DFT results

Y10Mg11In12O44 in P-1; r²SCAN; formation energy: -2.78 eV per atom
chalcopyrite copper thiogallate in I-42d; HSE06+D3; formation energy: -0.73 eV per atom